Computed values

crystal & space group & method & remark & energy of mixing from Ba2SiSe5 and Ba2SiS5 in the Cm structure [meV/atom] \\
\hline
Ba2SiSeS4 & Cm & HSE06 & doubtful: it includes the strain energy of another functional's geometry & 7.757 \\
Ba2S2Se3Si & #8 & LDA & doubtful: it includes the strain energy of another functional's geometry & 16.88 \\